AlN(10-10) + 13.0 Cl/nm² (adsorbed on the bare surface), reaction HCl(g) → Cl(surface) + 1/2 H2(g), simulation cell with a 0.93 nm² cross-section parallel to the surface by RPBE//r2SCAN+rVV10 (remark: not checked against measurements; a rebuilt layer, which a real surface needn't reach) => mean energy change of the reaction on going from zero to this coverage -0.06 eV
initially bare 4H-SiC(11-20) after adsorption of 3.7 Br per nm², reaction Br(g) → Br(surface), simulation cell with a 1.07 nm² cross-section parallel to the surface by RPBE//r2SCAN+rVV10 (remark: r2SCAN+rVV10 missed its lab check on metals) => mean energy change of the reaction on going from zero to this coverage -2.46 eV
initially bare GaN(10-10) after substitution of 1.0 N per nm², each by 3 Br, reaction N(surface) + 3/2 Br2(g) → 3 Br(surface) + 1/2 N2(g), simulation cell with a 0.99 nm² cross-section parallel to the surface by rev-vdW-DF2//r2SCAN+rVV10 (remark: not checked against measurements) => mean energy change of the reaction on going from zero to this coverage -4.75 eV
GeO₂(110) (rutile, initially clean) following 1:2 O-to-F exchange of 8.4 O/nm², reaction O(surface) + F2(g) → 2 F(surface) + 1/2 O2(g), simulation cell with a 1.07 nm² cross-section parallel to the surface by r2SCAN+rVV10 (remark: not checked against measurements; sensitive to the slab's thickness) => mean energy change of the reaction on going from zero to this coverage -4.20 eV
initially bare Rh(100), after adsorbing 20.9 F per nm², reaction F(g) → F(surface), 1.15 nm² cell by r2SCAN+rVV10 (remark: this method missed its lab check; a rebuilt layer, which a real surface needn't reach; its electronic state is in doubt; r2SCAN+rVV10's magnetism here may be an artefact) => mean energy change of the reaction on going from zero to this coverage -3.41 eV
H-covered Nb(110) at a coverage of 4.3 H atoms/nm², starting from the clean surface, reaction H(g) → H(surface), simulation cell with a 0.92 nm² cross-section parallel to the surface by rev-vdW-DF2//r2SCAN+rVV10 (remark: r2SCAN+rVV10 missed its lab check) => mean energy change of the reaction on going from zero to this coverage -3.38 eV
Ge(110) with one H on every top Ge atom after H→Br exchange of 6.6 per nm², reaction H(surface) + 1/2 Br2(g) → Br(surface) + 1/2 H2(g), simulation cell with a 1.36 nm² cross-section parallel to the surface by HSE06//r2SCAN+rVV10 (remark: r2SCAN+rVV10 missed its lab check on metals) => mean energy change of the reaction on going from zero to this coverage -0.99 eV
clean (2×2) adatom-reconstructed Si(111) surface, with rest atoms, after uptake of 7.8 F atoms/nm², reaction 1/2 F2(g) → F(surface), simulation cell with a 1.53 nm² cross-section parallel to the surface by HSE06//r2SCAN+rVV10 (remark: r2SCAN+rVV10 missed its lab check on metals; a rebuilt layer, which a real surface needn't reach) => mean energy change of the reaction on going from zero to this coverage -4.66 eV, average reaction energy from 5.2 per nm² to this coverage -4.50 eV
diamond(100)-(2×1), with one H on each dimer atom, after replacing 7.9 H per nm² by F, reaction H(surface) + 1/2 F2(g) → F(surface) + 1/2 H2(g), simulation cell with a 1.01 nm² cross-section parallel to the surface by rev-vdW-DF2//r2SCAN+rVV10 (remark: r2SCAN+rVV10 missed its lab check on metals) => mean energy change of the reaction on going from zero to this coverage -2.00 eV
ZrN(100) + 1.2 F/nm² (adsorbed on the bare surface), reaction F(g) → F(surface), simulation cell with a 0.84 nm² cross-section parallel to the surface by rev-vdW-DF2//r2SCAN+rVV10 (remark: not checked against measurements) => mean energy change of the reaction on going from zero to this coverage -6.09 eV
initially bare Si0.5Ge0.5(100), with buckled dimers (p(2×2)), after adsorbing 6.5 O per nm², reaction O(g) → O(surface), 1.23 nm² cell by r2SCAN+rVV10 (remark: this method missed its lab check on metals; a rebuilt layer, which a real surface needn't reach; one random arrangement of the alloy) => mean energy change of the reaction on going from zero to this coverage -7.01 eV
initially bare α-MoO3(010), after replacing 0.8 O per nm² by S, reaction O(surface) + H2S(g) → S(surface) + H2O(g), simulation cell with a 1.29 nm² cross-section parallel to the surface by RPBE//r2SCAN+rVV10 (remark: not checked against measurements; the slab may be too thin) => mean energy change of the reaction on going from zero to this coverage 0.06 eV
rearranged form of fluorinated α-Al2O3(1-102), with terminal F and bridging F, after replacing 0.8 O per nm² by 2 F each, reaction O(surface) + 2 HF(g) → 2 F(surface) + H2O(g), simulation cell with a 1.22 nm² cross-section parallel to the surface by HSE06//r2SCAN+rVV10 (remark: not checked against measurements; a rebuilt layer, which a real surface needn't reach) => mean energy change of the reaction on going from zero to this coverage -1.19 eV
initially bare tetragonal SrTiO3(001), TiO2-ended, after replacing 9.9 O per nm² by S, reaction O(surface) + 1/2 S2(g) → S(surface) + 1/2 O2(g), simulation cell with a 1.21 nm² cross-section parallel to the surface by HSE06//r2SCAN+rVV10 (remark: not checked against measurements; a rebuilt layer, which a real surface needn't reach) => mean energy change of the reaction on going from zero to this coverage 1.68 eV
I-covered Ir(100) at a coverage of 0.9 I atoms/nm², starting from the clean surface, reaction 1/2 I2(g) → I(surface), simulation cell with a 1.18 nm² cross-section parallel to the surface by rev-vdW-DF2//r2SCAN+rVV10 (remark: r2SCAN+rVV10 missed its lab check) => mean energy change of the reaction on going from zero to this coverage -2.43 eV
O-covered Ag(100) at a coverage of 3.0 O atoms/nm², starting from the clean surface, reaction H2O(g) → O(surface) + H2(g), simulation cell with a 1.33 nm² cross-section parallel to the surface by RPBE//r2SCAN+rVV10 (remark: r2SCAN+rVV10 missed its lab check) => mean energy change of the reaction on going from zero to this coverage 2.01 eV
TiN(100) + 2.8 S/nm² (adsorbed on the bare surface), reaction S(g) → S(surface), simulation cell with a 0.71 nm² cross-section parallel to the surface by r2SCAN+rVV10 (remark: not checked against measurements; a rebuilt layer, which a real surface needn't reach) => mean energy change of the reaction on going from zero to this coverage -3.99 eV
H-covered Au(100) at a coverage of 17.8 H atoms/nm², starting from the clean surface, reaction 1/2 H2(g) → H(surface), simulation cell with a 1.34 nm² cross-section parallel to the surface by rev-vdW-DF2//r2SCAN+rVV10 (remark: r2SCAN+rVV10 missed its lab check; a rebuilt layer, which a real surface needn't reach) => mean energy change of the reaction on going from zero to this coverage 0.24 eV, average reaction energy from 11.9 per nm² to this coverage 0.42 eV
I-covered Al(100) at a coverage of 6.3 I atoms/nm², starting from the clean surface, reaction I(g) → I(surface), simulation cell with a 1.27 nm² cross-section parallel to the surface by rev-vdW-DF2//r2SCAN+rVV10 (remark: r2SCAN+rVV10 missed its lab check; a rebuilt layer, which a real surface needn't reach) => mean energy change of the reaction on going from zero to this coverage -2.61 eV
initially bare MgO(100), after replacing 8.5 O per nm² by S, reaction O(surface) + H2S(g) → S(surface) + H2O(g), 1.41 nm² cell by rev-vdW-DF2//r2SCAN+rVV10 (remark: not checked against measurements; a rebuilt layer, which a real surface needn't reach) => mean energy change of the reaction on going from zero to this coverage 0.82 eV, average reaction energy from 5.7 per nm² to this coverage 0.95 eV
rearranged fluorinated (0001) surface of hexagonal La₂O₃, with F, after O → 2 F exchange at 0.8 O per nm², reaction O(surface) + F2(g) → 2 F(surface) + 1/2 O2(g), simulation cell with a 1.20 nm² cross-section parallel to the surface by r2SCAN+rVV10 (remark: not checked against measurements) => mean energy change of the reaction on going from zero to this coverage -5.09 eV
rearranged form of α-cristobalite SiO2(101) with NH2, after adsorbing 3.7 HCl per nm², reaction HCl(g) → HCl(surface, split or whole), 1.63 nm² cell by r2SCAN+rVV10 (remark: not checked against measurements; the surface is metastable, as it has a lower form) => mean energy change of the reaction on going from zero to this coverage -1.01 eV, average reaction energy from 2.5 per nm² to this coverage -1.01 eV
originally adsorbate-free (001) facet of anatase TiO₂ after an uptake of 5.5 HBr per nm², reaction HBr(g) → HBr(surface, split or whole), simulation cell with a 1.28 nm² cross-section parallel to the surface by r2SCAN+rVV10 (remark: not checked against measurements; a rebuilt layer, which a real surface needn't reach; the starting surface has a lower form) => mean energy change of the reaction on going from zero to this coverage -1.57 eV, average reaction energy from 3.1 per nm² to this coverage -1.04 eV
(111) surface of CoSi₂, terminated by a Si-Co-Si trilayer and initially bare, after adsorbing 0.9 O per square nanometre, reaction 1/2 O2(g) → O(surface), simulation cell with a 1.10 nm² cross-section parallel to the surface by rev-vdW-DF2//r2SCAN+rVV10 (remark: not checked against measurements) => mean energy change of the reaction on going from zero to this coverage -2.59 eV
I-covered Ru(10-10) at a coverage of 1.1 I atoms/nm², starting from the clean surface, reaction HI(g) → I(surface) + 1/2 H2(g), simulation cell with a 0.92 nm² cross-section parallel to the surface by r2SCAN+rVV10 (remark: this method missed its lab check; r2SCAN+rVV10's magnetism here may be an artefact) => mean energy change of the reaction on going from zero to this coverage -2.54 eV
Br-covered Mo(100) at a coverage of 2.5 Br atoms/nm², starting from the clean surface, reaction Br(g) → Br(surface), simulation cell with a 0.79 nm² cross-section parallel to the surface by r2SCAN+rVV10 (remark: this method missed its lab check; r2SCAN+rVV10's magnetism here may be an artefact) => mean energy change of the reaction on going from zero to this coverage -4.45 eV
TaN(100) slab (cubic polymorph), initially bare, with O surface coverage of 15.6 atoms per square nanometre, reaction O(g) → O(surface), simulation cell with a 0.77 nm² cross-section parallel to the surface by r2SCAN+rVV10 (remark: not checked against measurements; a rebuilt layer, which a real surface needn't reach; r2SCAN+rVV10's magnetism here may be an artefact; the slab may be too thin; the starting surface has a lower form) => mean energy change of the reaction on going from zero to this coverage -7.20 eV
rearranged form of bare monoclinic ZrO2(001), after replacing 11.2 O per nm² by S, reaction O(surface) + 1/2 S2(g) → S(surface) + 1/2 O2(g), simulation cell with a 1.07 nm² cross-section parallel to the surface by HSE06//r2SCAN+rVV10 (remark: not checked against measurements; a rebuilt layer, which a real surface needn't reach) => mean energy change of the reaction on going from zero to this coverage 1.97 eV
rearranged form of bare C54-TiSi2(001), after adsorbing 5.1 N per nm², reaction 1/2 N2(g) → N(surface), 1.57 nm² cell by r2SCAN+rVV10 (remark: not checked against measurements; a rebuilt layer, which a real surface needn't reach) => mean energy change of the reaction on going from zero to this coverage -1.69 eV, average reaction energy from 3.8 per nm² to this coverage -1.60 eV
F-covered Pd(111) at a coverage of 15.3 F atoms/nm², starting from the clean surface, reaction HF(g) → F(surface) + 1/2 H2(g), simulation cell with a 0.79 nm² cross-section parallel to the surface by RPBE//r2SCAN+rVV10 (remark: r2SCAN+rVV10 missed its lab check; a rebuilt layer, which a real surface needn't reach; its electronic state is in doubt; r2SCAN+rVV10's magnetism here may be an artefact) => mean energy change of the reaction on going from zero to this coverage 1.02 eV
GaAs(110) + 1.5 Br/nm² (adsorbed on the bare surface), reaction 1/2 Br2(g) → Br(surface), simulation cell with a 1.35 nm² cross-section parallel to the surface by r2SCAN+rVV10 (remark: this method missed its lab check on metals) => mean energy change of the reaction on going from zero to this coverage -1.47 eV